non-SCC DFTB (tight binding) predicts that low cristobalite (SiO2) has a relative total energy (C2 phase taken as zero) of -24.94 meV per atom.